Relaxed structures from a DFT study of these cases:
- dimethylbis(methylcyclopentadienyl)hafnium adsorbed on a full inhibitor layer of bis(dimethylamino)dimethylsilane (bound by SiMe2(NMe2)2 → SiC4H12N* + C2H6N*; 1.3 per nm²) on bare W(110)
- the reaction Hf(MeCp)2Me2 → C14H19Hf* + H* (by C-H scission; Hf(MeCp)2Me2 = dimethylbis(methylcyclopentadienyl)hafnium) at a full inhibitor layer of bis(dimethylamino)dimethylsilane (bound by SiMe2(NMe2)2 → SiC4H12N* + C2H6N*; 1.3 per nm²) on bare W(110)
- the reaction [C2H6N]* + Hf(MeCp)2Me2 → Me* + [C2H6N]Hf(MeCp)2Me (Hf(MeCp)2Me2 = dimethylbis(methylcyclopentadienyl)hafnium) at a full inhibitor layer of bis(dimethylamino)dimethylsilane (bound by SiMe2(NMe2)2 → SiC4H12N* + C2H6N*; 1.3 per nm²) on bare W(110)
- the reaction Hf(MeCp)2Me2 → Hf(MeCp)Me2* + MeCp* (Hf(MeCp)2Me2 = dimethylbis(methylcyclopentadienyl)hafnium) at a full inhibitor layer of bis(dimethylamino)dimethylsilane (bound by SiMe2(NMe2)2 → SiC4H12N* + C2H6N*; 1.3 per nm²) on bare W(110)
- dimethylbis(methylcyclopentadienyl)hafnium adsorbed on a full inhibitor layer of bis(dimethylamino)dimethylsilane (bound by SiMe2(NMe2)2 → SiC4H12N* + C2H6N*; 1.3 per nm²), less one molecule per cell, on bare W(110)
- the reaction Hf(MeCp)2Me2 → C14H19Hf* + H* (by C-H scission; Hf(MeCp)2Me2 = dimethylbis(methylcyclopentadienyl)hafnium) at a full inhibitor layer of bis(dimethylamino)dimethylsilane (bound by SiMe2(NMe2)2 → SiC4H12N* + C2H6N*; 1.3 per nm²), less one molecule per cell, on bare W(110)

They can include metastable forms and reference structures, such as a clean host or a free molecule. Learned potentials proposed many of the starting structures, and made any amorphous part.

A slab (C26H56HfN4Si2W84), relaxed in r2SCAN+rVV10 with the first 42 atoms held:
173
Lattice="12.9382 0 0 -5.9863 11.47 0 0 0 30" pbc="T T F"
W 3.862 0.273 6
W 11.586 0.819 6
W 6.373 1.365 6
W 1.159 1.912 6
W 8.883 2.458 6
W 3.669 3.004 6
W -1.545 3.55 6
W 6.179 4.096 6
W 0.965 4.643 6
W 8.69 5.189 6
W 3.476 5.735 6
W -1.738 6.281 6
W 5.986 6.827 6
W 0.772 7.374 6
W 8.497 7.92 6
W 3.283 8.466 6
W -1.931 9.012 6
W 5.793 9.558 6
W 0.579 10.104 6
W -4.635 10.651 6
W 3.09 11.197 6
W 0 0 8.235
W 7.724 0.546 8.235
W 2.51 1.092 8.235
W 10.235 1.639 8.235
W 5.021 2.185 8.235
W -0.193 2.731 8.235
W 7.531 3.277 8.235
W 2.317 3.823 8.235
W 10.042 4.37 8.235
W 4.828 4.916 8.235
W -0.386 5.462 8.235
W 7.338 6.008 8.235
W 2.124 6.554 8.235
W -3.09 7.101 8.235
W 4.635 7.647 8.235
W -0.579 8.193 8.235
W 7.145 8.739 8.235
W 1.931 9.285 8.235
W -3.283 9.832 8.235
W 4.441 10.378 8.235
W -0.772 10.924 8.235
W -1.556 3.552 10.432
W 3.859 0.275 10.462
W 11.578 0.804 10.479
W 6.382 1.371 10.481
W 1.166 1.925 10.485
W 8.878 2.452 10.479
W 3.653 2.995 10.476
W 6.177 4.108 10.463
W 0.96 4.642 10.481
W 8.678 5.183 10.482
W 3.464 5.727 10.481
W -1.737 6.276 10.473
W 5.982 6.825 10.46
W 0.78 7.387 10.474
W 8.492 7.91 10.473
W 3.3 8.481 10.491
W -1.926 9.011 10.463
W 5.794 9.549 10.483
W 0.581 10.123 10.469
W -4.629 10.657 10.464
W 3.083 11.182 10.481
W 0.009 0.004 12.613
W 10.268 1.653 12.58
W 4.987 2.177 12.591
W 4.854 4.884 12.59
W -0.382 5.472 12.612
W 2.105 6.591 12.62
W -3.081 7.092 12.645
W -0.566 8.186 12.629
W 7.169 8.751 12.598
W -3.271 9.797 12.61
W -0.745 10.909 12.595
W 7.717 0.57 12.75
W 2.522 1.087 12.697
W -0.206 2.737 12.651
W 7.509 3.23 12.705
W 10.051 4.352 12.651
W 7.364 5.956 12.661
W 4.686 7.614 12.676
W 1.947 9.314 12.692
W 2.297 3.868 12.791
W 4.47 10.386 12.789
C 9.109 5.864 14.363
N 7.498 2.003 14.522
H 2.998 0.432 14.744
H 5.414 1.503 14.7
H 9.579 4.915 14.735
H 8.022 5.776 14.687
H 5.147 6.811 14.745
Si 1.172 2.41 14.804
Si 3.418 8.887 14.799
H -3.412 6.644 15.033
N 4.612 10.296 15.042
H 9.467 2.603 15.087
N 2.191 3.953 15.055
H -1.264 7.593 15.134
H -3.265 9.208 15.122
H 6.4 9.176 15.147
C 6.279 1.819 15.317
H 0.383 5.034 15.254
H 1.844 6.027 15.326
H 8.993 0.104 15.419
C 2.29 0.983 15.409
H 3.995 2.974 15.432
C 4.467 7.402 15.397
H 6.579 10.914 15.428
H 10.591 0.859 15.545
C 8.464 2.525 15.509
H 4.081 4.716 15.612
C 1.414 5.062 15.621
C 5.932 10.047 15.614
H 1.631 0.213 15.81
H 8.15 3.527 15.829
C 3.452 3.838 15.789
H 3.761 6.687 15.815
C 4.027 11.425 15.76
H 6.03 2.736 15.863
H 6.408 0.999 16.04
H -0.871 3.163 16.121
H 2.924 1.356 16.22
H 5.107 7.762 16.208
C -1.175 7.895 16.204
H -0.545 8.795 16.221
C -3.045 9.325 16.213
H 1.58 9.867 16.239
C -0.04 2.473 16.269
H 1.657 8.109 16.347
C 2.26 9.017 16.302
H -2.349 10.175 16.294
H -0.454 1.476 16.428
H 8.492 1.898 16.409
H 7.598 7.943 16.632
H 1.396 4.998 16.718
H -0.647 7.08 16.706
H -3.979 9.603 16.698
H 5.865 9.884 16.7
N -2.481 8.132 16.776
H 4.032 11.248 16.846
H 3.271 3.745 16.871
H 10.211 4.769 17.039
H 7.897 5.329 16.984
H 0.499 2.761 17.18
H 2.85 9.085 17.225
C 7.678 7.451 17.589
H -1.12 5.087 17.678
C 7.834 6.063 17.771
C -2.184 5.102 17.93
H -5.107 10.184 18.378
Hf -2.926 7.139 18.533
H -0.046 8.584 18.546
H 10.604 4.331 18.696
H 0.842 6.035 18.723
C 7.693 8.081 18.862
C 7.936 5.809 19.155
C 7.463 9.527 19.168
C -0.734 8.227 19.298
H 6.394 9.731 19.285
H 8.086 4.844 19.615
H -2.088 9.974 19.596
H -0.051 4.901 19.742
C 0.349 5.914 19.689
C 7.839 7.046 19.826
C -1.813 8.961 19.85
C -0.709 6.946 19.885
H -4.986 9.819 20.099
H 1.117 6.014 20.46
C -1.792 6.885 20.806
C -2.445 8.138 20.806
H 7.853 7.184 20.895
H -2.045 6.032 21.42
H -3.286 8.417 21.419

A slab (C11H33N3Si2W84), relaxed in r2SCAN+rVV10 with the first 42 atoms held:
133
Lattice="12.9382 0 0 -5.9863 11.47 0 0 0 30" pbc="T T F"
W 3.862 0.273 6
W 11.586 0.819 6
W 6.373 1.365 6
W 1.159 1.912 6
W 8.883 2.458 6
W 3.669 3.004 6
W -1.545 3.55 6
W 6.179 4.096 6
W 0.965 4.643 6
W 8.69 5.189 6
W 3.476 5.735 6
W -1.738 6.281 6
W 5.986 6.827 6
W 0.772 7.374 6
W 8.497 7.92 6
W 3.283 8.466 6
W -1.931 9.012 6
W 5.793 9.558 6
W 0.579 10.104 6
W -4.635 10.651 6
W 3.09 11.197 6
W 0 0 8.235
W 7.724 0.546 8.235
W 2.51 1.092 8.235
W 10.235 1.639 8.235
W 5.021 2.185 8.235
W -0.193 2.731 8.235
W 7.531 3.277 8.235
W 2.317 3.823 8.235
W 10.042 4.37 8.235
W 4.828 4.916 8.235
W -0.386 5.462 8.235
W 7.338 6.008 8.235
W 2.124 6.554 8.235
W -3.09 7.101 8.235
W 4.635 7.647 8.235
W -0.579 8.193 8.235
W 7.145 8.739 8.235
W 1.931 9.285 8.235
W -3.283 9.832 8.235
W 4.441 10.378 8.235
W -0.772 10.924 8.235
W -1.553 3.552 10.436
W 3.859 0.275 10.46
W 11.576 0.803 10.478
W 6.381 1.37 10.479
W 1.165 1.924 10.487
W 8.879 2.453 10.479
W 3.654 2.995 10.475
W 6.177 4.107 10.462
W 0.96 4.641 10.478
W 8.68 5.184 10.486
W 3.465 5.725 10.479
W -1.738 6.276 10.477
W 5.982 6.825 10.461
W 0.78 7.383 10.469
W 8.492 7.91 10.475
W 3.299 8.48 10.49
W -1.927 9.011 10.463
W 5.793 9.548 10.482
W 0.58 10.123 10.47
W -4.632 10.657 10.461
W 3.082 11.183 10.478
W 0.01 0.001 12.612
W 10.263 1.651 12.581
W 4.988 2.175 12.588
W 4.855 4.882 12.59
W -0.382 5.48 12.619
W 2.103 6.589 12.614
W -0.566 8.187 12.627
W 7.175 8.752 12.604
W -3.273 9.8 12.601
W -0.753 10.907 12.599
W 7.718 0.57 12.743
W 2.523 1.08 12.7
W -0.217 2.743 12.651
W 7.509 3.231 12.706
W 10.052 4.352 12.654
W 7.365 5.956 12.66
W -3.073 7.105 12.655
W 4.689 7.611 12.676
W 1.94 9.314 12.681
W 2.298 3.861 12.788
W 4.465 10.384 12.791
C 9.098 5.844 14.361
N 7.496 2.003 14.518
H 3.014 0.388 14.743
H 5.414 1.493 14.69
H 8.029 5.793 14.728
Si 1.217 2.389 14.793
H 9.579 4.923 14.772
H 5.132 6.812 14.773
Si 3.427 8.885 14.794
H -3.376 6.68 14.928
H 9.458 2.608 15.09
N 2.216 3.94 15.054
N 4.607 10.295 15.053
H 6.401 9.175 15.184
C 6.278 1.804 15.31
H 0.416 5.029 15.273
H 1.88 6.012 15.326
H 8.981 0.101 15.416
C 2.321 0.952 15.414
H 4.025 2.962 15.404
C 4.458 7.406 15.427
H 6.579 10.92 15.399
C 8.457 2.526 15.512
H 10.575 0.857 15.557
H 4.115 4.706 15.573
C 1.448 5.05 15.63
C 5.935 10.06 15.621
H 1.668 0.187 15.836
H 8.137 3.523 15.841
C 3.489 3.829 15.766
C 4.012 11.422 15.766
H 6.027 2.714 15.868
H 3.75 6.697 15.851
H 6.408 0.976 16.023
H -0.855 3.17 16.037
H 1.498 9.891 16.08
H 2.972 1.335 16.206
C -0.039 2.471 16.222
H 5.101 7.777 16.23
H 1.531 8.14 16.2
C 2.159 9.033 16.201
H -0.467 1.481 16.379
H 8.485 1.889 16.404
H 1.446 4.994 16.727
H 5.878 9.939 16.713
H 3.327 3.741 16.85
H 4.008 11.244 16.851
H 0.484 2.761 17.141
H 2.675 9.099 17.166

A molecule (C15H23HfN), relaxed in r2SCAN+rVV10:
40
C15H23HfN
C 1.363 1.857 -1.975
N 0.639 0.641 -1.678
C 0.426 -0.072 -2.927
H 1.512 2.472 -1.092
H 2.352 1.64 -2.407
H 0.824 2.467 -2.717
H 1.387 -0.298 -3.41
H -0.166 0.521 -3.643
H -0.081 -1.023 -2.772
Hf -0.076 -0.233 0.048
C -2.41 -0.65 1.023
C -2.535 0.352 0.025
C -3.005 1.76 0.207
C -2.26 -0.271 -1.221
C -1.937 -1.62 -0.987
C -2.017 -1.854 0.408
H -2.56 -0.501 2.082
H -2.847 2.113 1.226
H -4.076 1.839 -0.001
H -2.491 2.443 -0.471
H -2.275 0.227 -2.179
H -1.663 -2.352 -1.731
H -1.809 -2.788 0.906
C 0.495 -0.093 2.506
C 1.76 -0.126 1.866
C 2.841 -1.126 2.098
C 1.857 1.041 1.078
C 0.677 1.81 1.256
C -0.156 1.112 2.153
H 0.108 -0.856 3.166
H 2.443 -2.131 2.236
H 3.402 -0.861 2.998
H 3.544 -1.154 1.266
H 2.696 1.294 0.447
H 0.451 2.761 0.798
H -1.123 1.437 2.501
C 1.028 -2.181 -0.222
H 2.101 -2.013 -0.354
H 0.91 -2.886 0.608
H 0.674 -2.7 -1.119

A slab (C20H38HfN2SiW84), relaxed in r2SCAN+rVV10 with the first 42 atoms held:
146
Lattice="12.9382 0 0 -5.9863 11.47 0 0 0 27.5" pbc="T T F"
W 3.862 0.273 6
W 11.586 0.819 6
W 6.373 1.365 6
W 1.159 1.912 6
W 8.883 2.458 6
W 3.669 3.004 6
W -1.545 3.55 6
W 6.179 4.096 6
W 0.965 4.643 6
W 8.69 5.189 6
W 3.476 5.735 6
W -1.738 6.281 6
W 5.986 6.827 6
W 0.772 7.374 6
W 8.497 7.92 6
W 3.283 8.466 6
W -1.931 9.012 6
W 5.793 9.558 6
W 0.579 10.104 6
W -4.635 10.651 6
W 3.09 11.197 6
W 0 0 8.235
W 7.724 0.546 8.235
W 2.51 1.092 8.235
W 10.235 1.639 8.235
W 5.021 2.185 8.235
W -0.193 2.731 8.235
W 7.531 3.277 8.235
W 2.317 3.823 8.235
W 10.042 4.37 8.235
W 4.828 4.916 8.235
W -0.386 5.462 8.235
W 7.338 6.008 8.235
W 2.124 6.554 8.235
W -3.09 7.101 8.235
W 4.635 7.647 8.235
W -0.579 8.193 8.235
W 7.145 8.739 8.235
W 1.931 9.285 8.235
W -3.283 9.832 8.235
W 4.441 10.378 8.235
W -0.772 10.924 8.235
W -4.644 10.649 10.448
W 3.87 0.266 10.464
W 11.577 0.815 10.482
W 6.376 1.358 10.493
W 1.152 1.914 10.456
W 8.885 2.446 10.463
W 3.655 2.998 10.472
W -1.557 3.563 10.455
W 6.181 4.09 10.49
W 0.967 4.645 10.482
W 8.681 5.178 10.486
W 3.475 5.73 10.467
W -1.732 6.291 10.474
W 5.991 6.832 10.47
W 0.785 7.391 10.48
W 8.49 7.901 10.461
W 3.299 8.475 10.488
W -1.907 9.02 10.468
W 5.782 9.561 10.467
W 0.577 10.101 10.46
W 3.082 11.186 10.493
W 7.758 0.579 12.621
W 10.245 1.65 12.615
W -0.21 2.772 12.64
W 10.066 4.379 12.599
W 4.793 4.89 12.601
W -0.368 5.511 12.636
W 2.12 6.55 12.623
W -3.064 7.066 12.63
W 4.653 7.622 12.618
W 7.167 8.667 12.625
W -3.299 9.803 12.607
W 6.942 11.442 12.611
W 2.423 1.089 12.673
W 5.018 2.167 12.663
W 7.505 3.277 12.729
W 2.305 3.794 12.674
W 7.374 5.947 12.73
W -0.546 8.238 12.664
W 1.962 9.301 12.722
W 4.474 10.366 12.817
W -0.812 10.938 12.754
C 1.312 2.387 14.437
C -4.232 8.845 14.449
H 0.255 0.422 14.532
C 1.323 0.859 14.533
H 0.174 2.761 14.534
N 7.463 4.613 14.495
H 7.561 8.62 14.529
H 5.091 1.94 14.61
C 5.143 0.773 14.657
H 9.595 4.566 14.819
H -3.838 7.869 14.812
H 5.352 4.621 14.879
H 9.959 1.195 15.055
Si 2.826 9.931 15.072
N 4.567 10.618 15.082
H 6.082 0.669 15.194
Hf -2.431 10.381 15.239
C 6.313 4.611 15.413
C 8.642 4.599 15.372
H 2.805 4.814 15.399
H -4.294 9.455 15.41
H 4.351 0.786 15.478
H 11.664 0.91 15.454
H 5.528 8.785 15.533
C 10.653 0.529 15.59
C 1.967 2.846 15.702
H 3.641 7.644 15.737
H 6.515 10.231 15.773
C 1.955 0.474 15.863
H 8.002 0.734 15.884
C 5.509 9.816 15.88
H 6.307 3.708 16.041
H 8.618 3.721 16.031
H 1.173 4.805 16.026
H 8.691 5.505 15.993
C 2.132 4.277 16.081
H 6.342 5.495 16.065
H -1.908 7.381 16.073
H 1.942 7.831 16.067
C 2.902 8.349 16.129
H 0.188 9.006 16.13
C 2.006 11.172 16.241
H 0.976 10.877 16.382
C 2.305 1.775 16.457
H -4.702 11.373 16.521
C -1.879 8.34 16.574
C -0.756 9.204 16.609
H 10.405 0.577 16.656
H 8.337 7.627 16.916
H 5.232 9.844 16.942
H 2.525 4.367 17.096
H 3.116 8.55 17.185
H 2.494 11.141 17.221
C -2.928 8.93 17.329
H 2.802 1.868 17.42
C -1.12 10.345 17.368
H -0.502 11.2 17.594
C -4.244 8.316 17.684
H 7.926 9.077 17.842
C -2.455 10.177 17.797
H -3.023 10.877 18.392
H 8.784 7.745 18.612

A slab (C20H38HfN2SiW84), relaxed in r2SCAN+rVV10 with the first 42 atoms held:
146
Lattice="12.9382 0 0 -5.9863 11.47 0 0 0 27.5" pbc="T T F"
W 3.862 0.273 6
W 11.586 0.819 6
W 6.373 1.365 6
W 1.159 1.912 6
W 8.883 2.458 6
W 3.669 3.004 6
W -1.545 3.55 6
W 6.179 4.096 6
W 0.965 4.643 6
W 8.69 5.189 6
W 3.476 5.735 6
W -1.738 6.281 6
W 5.986 6.827 6
W 0.772 7.374 6
W 8.497 7.92 6
W 3.283 8.466 6
W -1.931 9.012 6
W 5.793 9.558 6
W 0.579 10.104 6
W -4.635 10.651 6
W 3.09 11.197 6
W 0 0 8.235
W 7.724 0.546 8.235
W 2.51 1.092 8.235
W 10.235 1.639 8.235
W 5.021 2.185 8.235
W -0.193 2.731 8.235
W 7.531 3.277 8.235
W 2.317 3.823 8.235
W 10.042 4.37 8.235
W 4.828 4.916 8.235
W -0.386 5.462 8.235
W 7.338 6.008 8.235
W 2.124 6.554 8.235
W -3.09 7.101 8.235
W 4.635 7.647 8.235
W -0.579 8.193 8.235
W 7.145 8.739 8.235
W 1.931 9.285 8.235
W -3.283 9.832 8.235
W 4.441 10.378 8.235
W -0.772 10.924 8.235
W 3.857 0.27 10.473
W 11.575 0.802 10.479
W 6.381 1.374 10.483
W 1.153 1.908 10.461
W 8.883 2.444 10.475
W 3.667 2.999 10.464
W -1.537 3.556 10.473
W 6.187 4.106 10.479
W 0.964 4.643 10.473
W 8.687 5.182 10.48
W 3.474 5.738 10.466
W -1.736 6.282 10.465
W 5.989 6.834 10.47
W 0.778 7.375 10.468
W 8.491 7.909 10.481
W 3.293 8.475 10.476
W -1.928 9.012 10.469
W 5.791 9.556 10.469
W 0.577 10.12 10.466
W -4.637 10.646 10.473
W 3.081 11.194 10.49
W 2.515 1.086 12.637
W 10.251 1.655 12.599
W 4.993 2.18 12.62
W -0.165 2.707 12.638
W 2.316 3.795 12.602
W 10.084 4.375 12.607
W 4.787 4.913 12.595
W 2.121 6.58 12.643
W -3.081 7.094 12.628
W 4.638 7.65 12.613
W -0.587 8.214 12.607
W 7.149 8.711 12.637
W -3.293 9.821 12.637
W -0.788 10.928 12.625
W -5.967 11.458 12.609
W 7.714 0.591 12.735
W 7.487 3.312 12.695
W -0.368 5.457 12.668
W 7.376 6.007 12.722
W 1.914 9.293 12.651
W 4.457 10.385 12.787
N 7.374 4.652 14.459
H 7.587 1.492 14.744
H 5.246 4.517 14.754
H 9.465 4.755 14.859
H -0.211 5.27 14.927
H 1.581 5.666 14.89
Si 2.504 10.435 14.855
N 4.343 10.487 15.064
H 10.54 1.122 15.249
C 6.187 4.625 15.323
H 4.446 8.385 15.343
C 7.796 0.646 15.448
C 8.505 4.692 15.392
C 0.618 5.855 15.396
H 0.381 6.916 15.43
H 1.39 2.707 15.507
H 12.005 0.195 15.569
H 5.971 9.252 15.588
C 10.919 0.201 15.705
H -0.357 2.719 15.749
H -2.002 6.805 15.749
C 4.89 9.299 15.749
H 3.681 2.612 15.806
H 6.84 0.442 15.935
H 6.122 5.54 15.924
H 6.207 3.754 15.992
H 8.511 3.793 16.023
H 3.555 5.36 15.992
H 8.457 5.577 16.04
H 2.175 8.274 16.097
H 8.494 1.083 16.168
H 0.777 9.344 16.219
C 1.869 9.309 16.243
C 0.607 2.75 16.277
H 10.724 4.122 16.496
H 10.692 0.214 16.781
C -1.942 7.048 16.813
H 4.682 9.346 16.827
H 0.688 1.821 16.853
C 3.663 2.543 16.897
H -1.283 7.911 16.923
C 3.226 5.105 16.99
H -2.943 7.358 17.128
H 3.056 1.679 17.166
H 4.687 2.345 17.231
H 2.211 9.658 17.225
C -1.75 4.521 17.384
Hf 0.765 4.696 17.352
C 3.158 3.797 17.527
C -1.48 5.888 17.63
H 2.705 7.097 17.856
C 2.776 6.025 17.972
H -1.303 2.678 18.549
C -1.256 3.753 18.464
C 2.623 3.918 18.839
C -0.765 5.952 18.854
C 2.422 5.29 19.121
H -0.406 6.858 19.321
C -0.647 4.636 19.379
H 2.439 3.095 19.515
H 2.036 5.701 20.042
H -0.172 4.362 20.308

A slab (C20H38HfN2SiW84), relaxed in r2SCAN+rVV10 with the first 42 atoms held:
146
Lattice="12.9382 0 0 -5.9863 11.47 0 0 0 27.5" pbc="T T F"
W 3.862 0.273 6
W 11.586 0.819 6
W 6.373 1.365 6
W 1.159 1.912 6
W 8.883 2.458 6
W 3.669 3.004 6
W -1.545 3.55 6
W 6.179 4.096 6
W 0.965 4.643 6
W 8.69 5.189 6
W 3.476 5.735 6
W -1.738 6.281 6
W 5.986 6.827 6
W 0.772 7.374 6
W 8.497 7.92 6
W 3.283 8.466 6
W -1.931 9.012 6
W 5.793 9.558 6
W 0.579 10.104 6
W -4.635 10.651 6
W 3.09 11.197 6
W 0 0 8.235
W 7.724 0.546 8.235
W 2.51 1.092 8.235
W 10.235 1.639 8.235
W 5.021 2.185 8.235
W -0.193 2.731 8.235
W 7.531 3.277 8.235
W 2.317 3.823 8.235
W 10.042 4.37 8.235
W 4.828 4.916 8.235
W -0.386 5.462 8.235
W 7.338 6.008 8.235
W 2.124 6.554 8.235
W -3.09 7.101 8.235
W 4.635 7.647 8.235
W -0.579 8.193 8.235
W 7.145 8.739 8.235
W 1.931 9.285 8.235
W -3.283 9.832 8.235
W 4.441 10.378 8.235
W -0.772 10.924 8.235
W 6.005 6.823 10.448
W 3.872 0.267 10.458
W 11.578 0.808 10.494
W 6.379 1.364 10.485
W 1.151 1.909 10.462
W 8.887 2.452 10.458
W 3.655 2.999 10.471
W -1.554 3.56 10.455
W 6.179 4.095 10.486
W 0.967 4.639 10.484
W 8.685 5.179 10.483
W 3.479 5.738 10.479
W -1.736 6.289 10.47
W 0.779 7.375 10.467
W 8.487 7.902 10.465
W 3.291 8.483 10.488
W -1.911 9.017 10.474
W 5.78 9.551 10.484
W 0.586 10.101 10.467
W -4.646 10.649 10.454
W 3.092 11.197 10.485
W 7.762 0.582 12.607
W 10.237 1.649 12.614
W 10.071 4.381 12.597
W 4.784 4.903 12.608
W -0.371 5.507 12.634
W 2.11 6.528 12.634
W -3.081 7.076 12.646
W 7.164 8.675 12.644
W 1.906 9.3 12.606
W -3.3 9.809 12.615
W 6.929 11.442 12.643
W 2.434 1.081 12.669
W 5.027 2.171 12.653
W -0.215 2.765 12.658
W 7.521 3.287 12.718
W 2.31 3.787 12.675
W 7.354 5.962 12.712
W 4.612 7.649 12.681
W -0.583 8.219 12.653
W -0.792 10.948 12.74
W 4.445 10.375 12.849
C 1.354 2.375 14.441
C 1.338 0.844 14.519
N 7.486 4.612 14.482
C -4.168 8.794 14.472
H 0.253 0.472 14.553
H 5.169 1.94 14.601
H 0.224 2.755 14.554
H 7.62 8.642 14.572
C 5.263 0.78 14.654
H 9.626 4.698 14.781
H -3.801 7.775 14.758
H 5.389 4.625 14.921
Si 4.098 8.506 15.028
N 4.33 10.369 15.143
H 6.226 0.702 15.171
H 1.569 8.728 15.19
Hf -2.286 10.362 15.198
H 2.282 10.891 15.23
C 8.678 4.617 15.341
C 6.359 4.506 15.422
H 2.881 4.762 15.432
H 4.503 0.762 15.503
H -4.141 9.326 15.475
H 9.388 0.73 15.621
H 6.395 10.204 15.559
C 2.028 2.801 15.708
H 2.152 7.174 15.733
H -0.424 7.894 15.744
C 3.216 11.127 15.742
H 11.687 0.349 15.817
C 2.024 0.423 15.811
C 2.374 8.247 15.759
H 6.345 3.526 15.919
H 8.725 3.702 15.945
C 5.523 10.744 15.92
H 8.673 5.486 16.017
C 2.207 4.223 16.112
H 1.252 4.759 16.074
H 6.435 5.286 16.188
H 6.236 7.782 16.219
C 2.371 1.713 16.435
C 5.165 7.791 16.428
C -0.92 8.635 16.357
H 4.842 6.753 16.546
H 0.562 10.289 16.482
H -4.61 11.291 16.462
C -0.402 9.89 16.75
H -2.863 7.657 16.815
H 2.302 8.581 16.8
H 3.121 10.897 16.812
C -2.211 8.513 16.921
H 5.374 10.519 16.984
H 2.608 4.292 17.126
H 2.879 1.787 17.393
H 4.985 8.3 17.381
C -1.379 10.536 17.549
C -2.505 9.683 17.667
H 4.701 0.043 18.001
H -4.61 9.465 18.057
C -3.718 9.912 18.505
H -3.91 10.975 18.654
H -3.591 9.457 19.491

A slab (C6H18N2SiW84), relaxed in r2SCAN+rVV10 with the first 42 atoms held:
111
Lattice="12.9382 0 0 -5.9863 11.47 0 0 0 25" pbc="T T F"
W 3.862 0.273 6
W 11.586 0.819 6
W 6.373 1.365 6
W 1.159 1.912 6
W 8.883 2.458 6
W 3.669 3.004 6
W -1.545 3.55 6
W 6.179 4.096 6
W 0.965 4.643 6
W 8.69 5.189 6
W 3.476 5.735 6
W -1.738 6.281 6
W 5.986 6.827 6
W 0.772 7.374 6
W 8.497 7.92 6
W 3.283 8.466 6
W -1.931 9.012 6
W 5.793 9.558 6
W 0.579 10.104 6
W -4.635 10.651 6
W 3.09 11.197 6
W 0 0 8.235
W 7.724 0.546 8.235
W 2.51 1.092 8.235
W 10.235 1.639 8.235
W 5.021 2.185 8.235
W -0.193 2.731 8.235
W 7.531 3.277 8.235
W 2.317 3.823 8.235
W 10.042 4.37 8.235
W 4.828 4.916 8.235
W -0.386 5.462 8.235
W 7.338 6.008 8.235
W 2.124 6.554 8.235
W -3.09 7.101 8.235
W 4.635 7.647 8.235
W -0.579 8.193 8.235
W 7.145 8.739 8.235
W 1.931 9.285 8.235
W -3.283 9.832 8.235
W 4.441 10.378 8.235
W -0.772 10.924 8.235
W 3.867 0.268 10.475
W 11.58 0.803 10.482
W 6.383 1.374 10.475
W 1.157 1.912 10.469
W 8.886 2.454 10.466
W 3.667 2.999 10.464
W -1.54 3.55 10.469
W 6.186 4.105 10.48
W 0.965 4.642 10.471
W 8.684 5.182 10.484
W 3.473 5.739 10.472
W -1.738 6.281 10.46
W 5.992 6.827 10.455
W 0.78 7.377 10.473
W 8.486 7.912 10.477
W 3.289 8.485 10.491
W -1.931 9.013 10.469
W 5.792 9.551 10.474
W 0.58 10.107 10.474
W -4.632 10.652 10.473
W 3.086 11.19 10.48
W 0.036 0.013 12.623
W 7.718 0.59 12.615
W 2.518 1.094 12.649
W 10.229 1.661 12.609
W 5 2.182 12.627
W -0.177 2.723 12.64
W 2.304 3.808 12.633
W 10.078 4.382 12.608
W 4.785 4.914 12.596
W -0.375 5.467 12.634
W 2.117 6.551 12.633
W -3.085 7.092 12.631
W 4.647 7.636 12.649
W -0.608 8.179 12.612
W 7.154 8.72 12.625
W -3.282 9.831 12.631
W -0.778 10.935 12.625
W 7.491 3.299 12.717
W 7.363 6.005 12.723
W 1.902 9.305 12.71
W 4.47 10.402 12.773
N 7.441 4.639 14.463
H 1.031 9.395 14.73
H 5.322 4.671 14.846
H 9.569 4.686 14.811
Si 3.658 8.826 14.786
N 4.499 10.46 15.041
H 8.741 0.166 15.291
H 6.384 9.526 15.3
C 6.283 4.549 15.37
C 8.611 4.672 15.357
C 1.864 9.05 15.39
H 6.397 11.294 15.447
H 10.269 1.032 15.506
C 9.751 0.082 15.693
C 5.826 10.384 15.676
H 1.532 8.088 15.784
H 6.243 3.572 15.867
H 8.619 3.79 16.009
H 8.61 5.581 15.972
H 5.419 7.494 15.998
H 6.334 5.338 16.129
H 3.823 6.746 16.109
C 4.358 7.697 16.133
H 1.87 9.792 16.193
H 5.726 10.298 16.766
H 3.715 11.391 16.779
H 4.203 8.164 17.113
